Relaxed structures from a DFT study of interstitial C near the interface of SiO2 on 4H-SiC(1-100)

They can include metastable forms and reference structures, such as a clean host or a free molecule. Learned potentials proposed many of the starting structures, and made any amorphous part.

A periodic cell (C81H4O69Si112), relaxed in r2SCAN:
266
Lattice="12.3112 0 0 0 10.0772 0 -0.1149 0.7693 25.09" pbc="T T T"
Si 4.516 5.285 0.139
C 7.744 7.084 0.144
C 4.556 7.203 0.067
Si 7.615 5.173 0.16
C 1.468 7.192 0.212
H 3.016 10.045 0.16
Si 10.743 5.148 0.336
Si 1.468 5.299 0.297
C 10.734 7.04 0.344
Si 6.111 7.787 0.93
C 6.065 4.585 1.022
Si 6.083 2.707 1.107
Si 3.017 2.791 1.113
C 9.146 4.552 1.11
Si 3.036 7.771 1.095
Si 9.203 7.766 1.149
C 6.147 9.67 1.111
Si 9.176 2.71 1.207
Si 12.285 2.659 1.155
C 12.293 4.545 1.167
C 3.027 4.687 1.167
Si 12.265 7.767 1.173
C 3.028 9.639 1.182
C 12.22 9.647 1.184
C 9.182 9.663 1.153
Si 1.487 0.202 2.034
Si 4.583 0.213 1.997
Si 7.648 0.217 2.039
C 1.519 2.095 2.027
C 4.545 2.112 1.991
C 7.62 2.095 2.035
Si 10.709 0.193 2.086
C 10.731 2.09 2.067
C 6.067 7.134 2.672
Si 6.115 5.231 2.85
Si 9.167 5.206 2.908
Si 12.275 5.208 2.943
Si 3.041 5.258 2.933
C 3.029 7.146 2.893
C 9.186 7.114 2.91
C 12.262 7.11 2.939
Si 7.565 7.811 3.541
Si 4.586 7.757 3.734
Si 1.508 2.715 3.814
Si 4.572 2.719 3.788
Si 7.652 2.692 3.808
Si 10.733 2.71 3.834
C 1.508 4.605 3.836
C 4.588 4.615 3.792
C 7.654 4.559 3.779
C 10.724 4.603 3.812
Si 10.718 7.738 3.84
Si 1.497 7.754 3.814
C 1.492 9.642 3.817
C 4.587 9.643 3.786
C 10.728 9.622 3.849
C 7.657 9.655 3.803
Si 3.043 0.191 4.692
Si 6.115 0.184 4.689
Si 9.202 0.173 4.729
Si 12.275 0.191 4.724
C 3.043 2.088 4.696
C 6.109 2.075 4.687
C 9.196 2.066 4.715
C 12.276 2.09 4.714
C 7.188 6.913 5.046
Si 1.504 5.228 5.616
Si 4.591 5.224 5.575
Si 7.582 5.161 5.624
Si 10.728 5.218 5.604
C 1.506 7.124 5.603
C 4.556 7.128 5.559
C 10.754 7.12 5.628
C 7.881 6.93 6.22
Si -0.031 2.719 6.493
Si 3.044 2.709 6.474
Si 6.114 2.683 6.467
Si 9.222 2.692 6.495
C 6.073 4.549 6.495
C 3.051 4.601 6.495
C 9.22 4.56 6.481
C 12.272 4.606 6.505
Si -0.015 7.748 6.516
Si 6.022 7.75 6.542
Si 3.033 7.753 6.486
C -0.022 9.637 6.506
C 3.047 9.637 6.479
C 6.146 9.614 6.473
C 9.242 9.668 6.529
Si 9.372 7.818 6.687
C 4.584 2.064 7.338
C 1.501 2.088 7.368
C 7.666 2.074 7.36
C 10.767 2.097 7.418
Si 1.513 10.273 7.386
Si 4.587 10.257 7.363
Si 7.683 10.263 7.388
Si 10.78 10.293 7.425
Si 6.132 5.219 8.242
Si -0.039 5.231 8.296
Si 3.064 5.226 8.287
Si 9.225 5.241 8.265
C -0.015 7.127 8.311
C 3.072 7.125 8.277
C 6.137 7.118 8.294
C 9.304 7.138 8.412
Si 1.498 2.707 9.142
Si 4.601 2.707 9.092
Si 7.676 2.714 9.129
C 7.67 4.606 9.104
C 4.605 9.621 9.136
Si 10.767 2.726 9.206
C 1.503 4.596 9.164
C 4.615 4.597 9.182
C 10.743 4.612 9.231
Si 4.615 7.741 9.181
Si 1.532 7.75 9.173
Si 7.706 7.751 9.191
C 1.516 9.638 9.169
C 7.694 9.635 9.161
C 10.783 9.651 9.207
Si 10.793 7.761 9.28
C 3.062 2.054 9.93
C 6.121 2.075 9.97
C 9.208 2.087 10.035
Si 3.071 10.236 10.026
Si 6.141 10.268 10.01
C 0.002 2.11 10.131
Si -0.002 10.286 10.111
Si 9.233 10.281 10.067
Si 1.5 5.241 10.935
Si 7.662 5.239 10.858
Si 4.658 5.22 10.997
Si 10.739 5.264 11.045
C 1.537 7.134 10.952
C 4.673 7.116 10.957
C 7.695 7.136 10.97
C 10.752 7.157 11.071
Si 3.05 2.705 11.629
Si 6.082 2.68 11.725
Si 9.223 2.692 11.809
C 3.047 4.591 11.765
C 9.137 4.568 11.791
Si 3.122 7.701 11.804
C 3.087 9.573 11.813
C 6.151 9.678 11.778
C 6.221 4.553 11.87
Si 0.006 7.773 11.862
Si 6.185 7.804 11.854
Si 9.194 7.82 11.912
C 0.001 9.637 11.907
C 9.234 9.698 11.859
Si 0.002 2.764 11.951
C -0.024 4.658 11.953
C 4.532 2.092 12.603
C 7.617 2.12 12.646
C 1.629 2.057 12.67
C 10.748 2.095 12.734
Si 1.584 10.233 12.709
Si 4.606 10.28 12.669
Si 7.661 10.332 12.693
Si 10.776 10.3 12.809
O 8.709 4.95 13.162
O 3.288 6.924 13.256
O 0.002 7.117 13.365
Si 7.166 4.452 13.538
Si 3.007 5.33 13.475
O 6.383 7.499 13.484
O 8.98 7.568 13.542
Si 0.111 5.511 13.642
H 10.674 2.486 13.759
O 7.319 2.839 13.899
O 2.145 2.521 13.971
Si 3.789 2.772 14.142
H 4.641 9.824 14.074
O 1.585 5.223 14.229
O 1.729 9.73 14.241
O 7.613 9.724 14.209
O 4.032 4.399 14.339
Si 7.655 8.094 14.36
O 10.829 9.827 14.379
O 11.387 5.099 14.809
O 6.665 5.124 14.884
O 4.228 2.07 15.504
O 2.796 7.748 15.741
Si 1.761 9.004 15.68
O 7.643 7.807 15.95
Si 11.187 9.407 15.907
O 0.239 8.522 15.98
O 11.015 3.1 16.448
Si 11.33 4.688 16.371
Si 6.111 5.166 16.399
O 5.075 6.413 16.457
O 9.954 8.663 16.606
O 11.502 0.615 16.816
Si 3.987 7.53 16.832
O 2.28 10.101 16.769
Si 4.203 2.837 16.931
O 5.488 3.79 16.979
O 2.952 3.853 17.079
O 0.446 4.932 17.138
O 10.117 5.46 17.089
O 4.625 9.029 17.104
O 7.413 5.28 17.302
Si 8.506 8.349 17.25
Si 11.689 2.04 17.47
O 0.93 2.423 17.709
Si 3.589 10.151 17.737
Si 1.532 3.925 17.827
O 4.172 1.575 17.953
Si 8.802 5.54 18.03
O 7.771 9.643 17.951
O 3.239 7.101 18.209
O 8.683 7.15 18.364
O 11.02 2.166 18.928
O 8.913 4.367 19.162
O 3.188 9.588 19.206
O 1.815 4.331 19.363
Si 8.025 10.21 19.484
Si 3.341 8.004 19.553
O 9.602 9.803 19.589
O 7.892 1.79 19.768
O 4.838 7.759 20.104
Si 8.564 3.244 20.316
O 11.716 8.161 20.291
Si 11.278 2.161 20.528
O 2.106 7.584 20.481
O 7.026 9.319 20.458
Si 10.691 9.372 20.701
Si 1.202 4.338 20.858
O 0.196 3.083 21.009
O 0.381 5.735 21.039
Si 0.613 7.341 21.044
Si 6.117 8.068 21.039
O 11.553 10.715 21.018
O 9.9 2.774 21.111
O 6.944 6.68 21.224
O 7.775 4.173 21.425
O 2.429 4.139 21.929
O 9.7 8.959 21.9
Si 7.805 5.643 22.141
O 9.255 6.41 22.321
O 0.586 7.906 22.546
O 5.466 8.356 22.484
Si 9.393 7.881 23.028
O 2.892 9 23.051
Si 2.729 4.502 23.476
Si 4.428 8.948 23.548
Si 1.374 8.803 23.615
O 4.084 5.404 23.729
O 7.312 5.467 23.688
O 0.742 10.317 23.669
O 4.94 10.51 23.692
O 7.628 0.915 23.832
O 8.01 8.24 23.847
O 10.479 0.877 23.868
O 1.447 5.425 23.888
H 10.697 5.494 24.018
O 10.661 8.126 24.017
Si 6.144 1.138 24.513
Si 11.963 1.048 24.554
Si 9.054 1.219 24.574
O 2.837 3.259 24.558
O 5.934 2.747 24.712
O -0.11 2.666 24.762
O 9.074 2.839 24.795

A periodic cell (C81H4O69Si112, charge -2), relaxed in r2SCAN:
266
Lattice="12.3112 0 0 0 10.0772 0 -0.1149 0.7693 25.09" pbc="T T T"
C 7.76 7.084 0.143
C 4.568 7.203 0.067
Si 7.628 5.173 0.175
Si 4.535 5.285 0.153
C 1.489 7.194 0.218
H 3.038 10.043 0.171
Si 10.757 5.15 0.34
Si 1.484 5.301 0.309
C 10.753 7.042 0.328
Si 6.126 7.785 0.943
C 6.078 4.582 1.024
Si 6.1 2.706 1.116
Si 3.034 2.789 1.128
C 9.163 4.552 1.103
Si 3.059 7.769 1.123
Si 9.226 7.765 1.148
C 6.164 9.669 1.114
C 9.201 9.662 1.147
Si 9.188 2.71 1.211
Si 12.299 2.659 1.163
C -0.003 4.545 1.167
C 3.041 4.686 1.171
Si 12.279 7.765 1.179
C 3.047 9.637 1.192
C 12.238 9.646 1.186
Si 1.505 0.199 2.047
Si 4.603 0.204 2.021
C 1.532 2.094 2.031
C 4.56 2.108 1.996
C 7.636 2.093 2.03
Si 7.668 0.212 2.052
Si 10.723 0.192 2.093
C 10.745 2.09 2.066
C 6.08 7.129 2.658
Si 6.14 5.245 2.877
Si 9.177 5.216 2.913
Si 3.061 5.263 2.948
C 3.055 7.147 2.909
C 9.224 7.118 2.884
C 12.285 7.11 2.936
Si 12.289 5.21 2.953
Si 7.589 7.778 3.572
Si 1.523 2.714 3.825
Si 4.593 2.722 3.802
Si 7.666 2.705 3.813
Si 10.741 2.712 3.839
C 1.521 4.604 3.84
C 4.601 4.616 3.8
C 7.673 4.563 3.778
C 10.737 4.602 3.81
Si 1.516 7.748 3.827
Si 4.636 7.738 3.802
Si 10.731 7.734 3.839
C 1.507 9.64 3.823
C 4.607 9.635 3.799
C 10.746 9.622 3.846
C 7.686 9.651 3.792
Si 3.064 0.181 4.703
Si 6.142 0.163 4.703
Si 9.212 0.169 4.729
Si 12.285 0.187 4.728
C 3.056 2.084 4.7
C 6.127 2.072 4.683
C 9.209 2.066 4.712
C 12.287 2.088 4.715
C 7.075 6.99 5.012
Si 1.508 5.232 5.625
Si 10.724 5.226 5.607
Si 4.595 5.252 5.591
Si 7.598 5.294 5.608
C 1.487 7.125 5.612
C 4.492 7.125 5.614
C 10.766 7.123 5.618
C 7.833 7 6.321
Si 3.051 2.707 6.479
Si 6.128 2.705 6.458
Si 9.22 2.706 6.489
Si 12.28 2.719 6.495
C 3.048 4.592 6.503
C 6.09 4.568 6.484
C 9.22 4.565 6.472
C 12.272 4.604 6.505
Si -0.028 7.744 6.508
Si 3.017 7.741 6.501
Si 6.134 7.706 6.469
C -0.021 9.636 6.508
C 3.042 9.634 6.49
C 6.145 9.615 6.474
C 9.255 9.66 6.52
Si 9.336 7.783 6.658
C 4.592 2.062 7.334
C 1.5 2.084 7.37
C 7.672 2.069 7.353
C 10.768 2.093 7.416
Si 4.604 10.241 7.351
Si 7.678 10.241 7.365
Si 1.512 10.269 7.384
Si 10.773 10.287 7.413
Si 6.117 5.247 8.23
Si 9.207 5.25 8.24
Si 3.053 5.224 8.288
Si 12.258 5.23 8.292
C -0.033 7.125 8.313
C 3.037 7.119 8.3
C 6.062 7.117 8.329
C 9.295 7.132 8.419
Si 1.489 2.704 9.137
Si 4.595 2.705 9.08
Si 7.667 2.715 9.108
C 7.657 4.604 9.097
Si 7.661 7.735 9.14
C 4.587 9.617 9.14
Si 10.756 2.724 9.195
C 1.488 4.59 9.168
C 4.601 4.588 9.186
C 10.729 4.608 9.227
Si 1.51 7.745 9.174
Si 4.587 7.73 9.188
C 1.501 9.634 9.175
C 7.682 9.627 9.151
C 10.773 9.647 9.206
Si 10.771 7.756 9.27
C 3.052 2.049 9.928
C 6.114 2.069 9.963
C 9.197 2.08 10.028
Si 3.06 10.23 10.018
Si 6.131 10.259 9.991
Si 9.215 10.271 10.048
C -0.009 2.105 10.132
Si -0.017 10.281 10.102
Si 7.65 5.242 10.838
Si 1.483 5.239 10.93
Si 4.642 5.221 10.987
Si 10.721 5.262 11.029
C 1.514 7.13 10.963
C 4.639 7.114 10.986
C 7.675 7.136 10.963
C 10.737 7.153 11.075
Si 3.036 2.702 11.618
Si 6.072 2.677 11.706
Si 9.208 2.689 11.791
C 3.03 4.586 11.769
C 9.121 4.565 11.782
Si 3.099 7.695 11.814
Si 6.166 7.797 11.844
C 3.069 9.571 11.818
C 6.137 9.674 11.773
Si -0.013 2.76 11.94
C 6.208 4.549 11.865
Si -0.015 7.766 11.863
Si 9.171 7.813 11.893
C -0.016 9.632 11.91
C 9.219 9.694 11.854
C -0.044 4.653 11.952
C 4.521 2.09 12.597
C 7.604 2.117 12.638
C 1.614 2.054 12.666
C 10.732 2.092 12.728
Si 1.568 10.233 12.698
Si 4.593 10.277 12.657
Si 7.646 10.33 12.678
Si 10.757 10.297 12.795
O 8.7 4.944 13.161
O 3.24 6.922 13.28
O -0.015 7.113 13.375
Si 7.155 4.447 13.515
Si 2.981 5.322 13.471
O 6.366 7.503 13.489
O 8.968 7.569 13.539
Si 0.093 5.504 13.631
H 10.653 2.484 13.751
O 7.31 2.837 13.896
O 2.134 2.509 13.974
Si 3.777 2.769 14.125
H 4.628 9.83 14.068
O 1.561 5.203 14.235
O 1.711 9.738 14.243
O 7.603 9.73 14.205
O 4.009 4.397 14.348
Si 7.643 8.099 14.343
O 10.816 9.837 14.381
O 11.374 5.099 14.814
O 6.658 5.117 14.873
O 4.213 2.072 15.498
Si 1.751 9.01 15.672
O 2.783 7.753 15.75
O 7.635 7.814 15.944
Si 11.178 9.412 15.899
O 0.231 8.53 15.99
Si 11.324 4.689 16.369
Si 6.106 5.164 16.38
O 11.007 3.101 16.457
O 5.073 6.416 16.452
O 9.953 8.66 16.61
O 11.487 0.614 16.826
Si 3.986 7.534 16.823
O 2.275 10.103 16.769
Si 4.194 2.841 16.918
O 5.478 3.795 16.976
O 2.946 3.857 17.089
O 10.114 5.46 17.096
O 4.624 9.033 17.095
O 0.436 4.93 17.151
Si 8.498 8.349 17.239
O 7.406 5.276 17.292
Si 11.684 2.04 17.473
O 0.928 2.42 17.709
Si 3.588 10.154 17.727
Si 1.526 3.924 17.835
O 4.169 1.579 17.946
Si 8.791 5.539 18.024
O 7.775 9.645 17.953
O 3.25 7.103 18.208
O 8.669 7.149 18.357
O 11.025 2.177 18.935
O 8.903 4.364 19.157
O 3.196 9.591 19.2
O 1.812 4.324 19.372
Si 8.035 10.206 19.488
Si 3.355 8.008 19.551
O 9.615 9.806 19.584
O 7.898 1.788 19.77
O 4.855 7.767 20.091
Si 8.562 3.247 20.32
O 11.735 8.171 20.292
Si 11.281 2.169 20.537
O 2.12 7.584 20.474
O 7.037 9.316 20.459
Si 10.701 9.373 20.704
Si 1.21 4.345 20.874
O 11.558 0.644 21.015
O 0.195 3.094 21.019
O 0.392 5.745 21.04
Si 6.125 8.067 21.048
O 9.901 2.782 21.111
Si 0.63 7.351 21.055
O 6.946 6.675 21.219
O 7.772 4.176 21.421
O 2.437 4.145 21.938
O 9.703 8.952 21.887
Si 7.813 5.647 22.15
O 9.266 6.409 22.296
O 0.614 7.92 22.547
O 5.463 8.354 22.48
Si 9.408 7.875 23.027
O 2.907 9.013 23.048
Si 2.742 4.509 23.494
Si 1.397 8.81 23.634
Si 4.441 8.95 23.566
O 4.098 5.408 23.729
O 7.329 5.471 23.688
O 0.754 10.32 23.667
O 4.967 10.508 23.686
O 7.646 0.917 23.832
O 8.023 8.226 23.832
O 10.496 0.88 23.863
O 1.459 5.434 23.889
H 10.718 5.499 24.019
O 10.688 8.116 23.993
Si 6.162 1.137 24.528
Si 11.977 1.048 24.566
Si 9.071 1.219 24.585
O 2.847 3.261 24.562
O 5.947 2.745 24.712
O -0.095 2.667 24.762
O 9.095 2.841 24.791

A periodic cell (C81H4O69Si112, charge +2), relaxed in r2SCAN:
266
Lattice="12.3112 0 0 0 10.0772 0 -0.1149 0.7693 25.09" pbc="T T T"
Si 4.522 5.289 0.145
C 4.597 7.201 0.133
H 3.016 10.035 0.148
Si 7.617 5.177 0.158
C 7.756 7.081 0.183
C 1.487 7.188 0.218
Si 10.751 5.152 0.322
Si 1.481 5.3 0.286
C 10.739 7.044 0.352
C 6.069 4.591 1.036
Si 6.153 7.781 1.016
Si 6.08 2.709 1.101
Si 12.3 2.662 1.128
Si 3.022 2.796 1.099
C 9.151 4.552 1.111
Si 3.051 7.77 1.1
C 6.14 9.665 1.107
C 9.183 9.666 1.146
Si 9.18 2.711 1.193
C 12.301 4.547 1.157
C 3.032 4.687 1.169
Si 9.209 7.767 1.166
Si 12.282 7.766 1.153
C 3.03 9.639 1.175
C 12.233 9.645 1.167
Si 1.492 0.204 2.016
Si 4.577 0.217 1.984
Si 7.63 0.204 2
Si 10.727 0.195 2.042
C 1.524 2.096 2.018
C 4.546 2.114 1.988
C 7.622 2.099 2.038
C 10.741 2.088 2.047
Si 6.097 5.234 2.845
C 6.145 7.132 2.837
Si 9.181 5.221 2.885
Si 12.292 5.214 2.92
Si 3.043 5.262 2.924
C 9.208 7.118 2.931
C 12.285 7.117 2.927
C 3.051 7.15 2.902
Si 1.515 2.717 3.795
Si 4.558 2.724 3.773
Si 7.619 2.744 3.783
Si 10.763 2.73 3.791
C 1.511 4.605 3.829
C 4.582 4.613 3.793
C 7.637 4.618 3.781
C 10.733 4.6 3.79
Si 7.665 7.734 3.778
Si 10.745 7.729 3.806
Si 1.515 7.754 3.806
Si 4.598 7.763 3.761
C 1.487 9.644 3.807
C 7.611 9.63 3.767
C 10.717 9.633 3.843
C 4.576 9.653 3.777
Si 9.142 0.311 4.441
Si 3.035 0.195 4.678
Si 6.084 0.21 4.67
Si 12.281 0.204 4.706
C 3.039 2.09 4.692
C 6.106 2.099 4.68
C 9.193 2.145 4.669
C 12.277 2.093 4.702
Si 1.518 5.224 5.602
Si 4.583 5.239 5.566
Si 7.647 5.21 5.566
Si 10.771 5.175 5.571
C 1.528 7.118 5.596
C 4.608 7.134 5.558
C 7.686 7.125 5.588
C 10.8 7.069 5.58
C 8.769 9.97 6.224
Si 6.091 2.737 6.442
Si -0.016 2.706 6.478
Si 3.041 2.716 6.464
Si 9.209 2.698 6.486
C -0.029 4.586 6.501
C 3.057 4.603 6.491
C 6.115 4.611 6.46
C 9.214 4.592 6.483
Si 9.266 7.421 6.521
Si 0.009 7.72 6.505
Si 3.069 7.738 6.478
Si 6.129 7.74 6.477
C 0.035 9.62 6.487
C 3.046 9.629 6.463
C 6.065 9.635 6.457
C 9.66 9.258 6.77
C 4.581 2.085 7.33
C 1.504 2.08 7.365
C 7.634 2.139 7.37
C 10.76 2.065 7.406
Si 1.557 10.268 7.389
Si 4.543 10.269 7.363
Si 7.416 0.308 7.457
Si 11.014 10.298 7.56
Si 6.119 5.226 8.241
C 6.148 7.121 8.243
Si -0.036 5.216 8.292
Si 3.059 5.224 8.285
Si 9.216 5.173 8.306
C -0.028 7.114 8.292
C 3.069 7.12 8.267
C 9.223 7.066 8.325
Si 1.498 2.701 9.146
Si 4.591 2.71 9.095
C 7.649 4.597 9.116
C 4.598 9.619 9.126
C 7.687 9.638 9.13
Si 7.657 2.727 9.167
Si 10.764 2.71 9.222
C 1.498 4.588 9.159
C 4.612 4.597 9.171
C 10.744 4.592 9.228
Si 1.529 7.74 9.171
Si 4.622 7.731 9.155
Si 7.668 7.738 9.163
Si 10.76 7.722 9.228
C 1.516 9.631 9.168
C 10.797 9.624 9.257
C 3.059 2.049 9.93
C 6.108 2.07 9.975
C 9.199 2.084 10.034
Si 3.071 10.23 10.039
Si 6.118 10.265 10.028
C -0.002 2.095 10.13
Si 9.224 10.286 10.072
Si 0.023 10.273 10.158
Si 1.493 5.234 10.939
Si 7.648 5.24 10.872
C 1.528 7.126 10.943
C 4.671 7.115 10.934
C 7.687 7.14 10.941
Si 4.651 5.221 10.999
C 10.726 7.144 11.019
Si 10.731 5.251 11.054
Si 3.044 2.701 11.638
Si 6.068 2.678 11.742
Si 9.216 2.686 11.825
C 3.042 4.588 11.758
C 9.126 4.562 11.792
Si 3.12 7.697 11.795
Si -0.012 7.76 11.843
Si 6.177 7.799 11.849
C 3.084 9.569 11.813
C 6.145 9.672 11.776
C 9.226 9.694 11.846
C -0.033 4.649 11.947
C 6.211 4.552 11.871
Si 9.181 7.817 11.896
C 0 9.623 11.924
Si -0.004 2.757 11.963
C 4.521 2.087 12.61
C 7.609 2.113 12.646
C 1.622 2.048 12.674
C 10.741 2.086 12.737
Si 1.587 10.221 12.734
Si 4.6 10.276 12.68
Si 7.654 10.325 12.697
Si 10.768 10.29 12.824
O 8.699 4.944 13.158
O 3.296 6.924 13.241
O -0.056 7.101 13.335
Si 3.002 5.334 13.478
O 6.388 7.485 13.467
O 8.974 7.557 13.516
Si 7.156 4.449 13.553
Si 0.089 5.503 13.649
H 10.669 2.477 13.764
O 7.309 2.832 13.895
O 2.133 2.529 13.966
H 4.647 9.809 14.079
Si 3.778 2.771 14.158
O 1.574 5.242 14.212
O 7.611 9.708 14.201
O 4.024 4.399 14.333
O 1.746 9.712 14.251
Si 7.656 8.077 14.361
O 10.813 9.809 14.378
O 11.371 5.077 14.805
O 6.646 5.124 14.884
O 4.22 2.062 15.507
Si 1.762 8.984 15.7
O 2.796 7.728 15.752
O 7.646 7.794 15.944
Si 11.183 9.393 15.916
O 0.232 8.503 15.963
Si 11.327 4.674 16.38
Si 6.11 5.156 16.415
O 11.01 3.087 16.452
O 5.077 6.404 16.471
O 9.947 8.655 16.608
O 11.513 0.606 16.804
O 2.273 10.084 16.782
Si 4.202 2.826 16.944
Si 3.987 7.518 16.852
O 5.49 3.774 16.977
O 2.955 3.847 17.078
O 0.452 4.925 17.119
O 10.124 5.455 17.099
O 4.62 9.019 17.114
O 7.428 5.26 17.288
Si 8.499 8.339 17.259
Si 11.692 2.028 17.472
O 0.932 2.417 17.705
Si 1.532 3.92 17.823
Si 3.585 10.139 17.753
O 4.168 1.563 17.959
Si 8.805 5.528 18.037
O 7.761 9.631 17.955
O 3.242 7.09 18.23
O 8.673 7.138 18.367
O 11.025 2.143 18.931
O 8.907 4.361 19.174
O 3.182 9.579 19.22
O 1.804 4.333 19.359
Si 8.013 10.203 19.489
Si 3.327 7.997 19.573
O 9.589 9.787 19.596
O 7.888 1.781 19.78
O 4.812 7.754 20.156
Si 8.566 3.233 20.323
O 11.684 8.14 20.327
Si 11.281 2.147 20.531
O 2.081 7.582 20.489
O 7.013 9.311 20.466
Si 10.672 9.366 20.715
Si 1.198 4.328 20.853
O 0.205 3.064 21.015
O 11.543 10.702 21.034
O 9.905 2.766 21.115
O 0.372 5.718 21.059
Si 0.595 7.324 21.056
Si 6.116 8.059 21.051
O 6.947 6.671 21.226
O 7.786 4.162 21.446
O 2.437 4.139 21.922
O 9.67 8.978 21.923
Si 7.802 5.636 22.144
O 9.24 6.418 22.363
O 5.508 8.331 22.528
O 0.589 7.887 22.566
Si 9.372 7.897 23.044
O 2.926 8.948 23.086
Si 2.74 4.505 23.459
Si 1.395 8.787 23.609
Si 4.465 8.929 23.574
O 4.09 5.418 23.738
O 7.297 5.469 23.7
O 0.773 10.308 23.668
O 4.937 10.505 23.696
O 7.63 0.917 23.826
O 10.491 0.882 23.863
O 1.456 5.419 23.888
O 8.002 8.265 23.895
H 10.697 5.489 24.009
O 10.647 8.142 24.032
Si 11.982 1.046 24.525
Si 6.144 1.133 24.496
Si 9.06 1.219 24.551
O 2.854 3.265 24.552
O -0.093 2.664 24.746
O 5.939 2.741 24.718
O 9.073 2.838 24.788
